At the LDA level, the monoclinic aluminium niobate(110) surface (10.7 Å film) shows a computed VBM–CBM gap of 3.38 eV. According to OFR2, Sb substituting for Te (site 3 of 3) in ZrMoSeTe3 (P3m1) (1 in 12) (remark: doubtful: it includes the strain energy of another functional's geometry) has a substitution energy of 1.31 eV. At the r²SCAN level, the ordered Ga0.5Al0.5Cl2(001) surface (P21/c, No. 14) (4.7 Å film) shows an ionization energy of 7.36 eV. According to SCAN+rVV10, MnBe5Te6 (Cm, No. 8) has a total magnetic moment per atom of 0.42 μB per atom.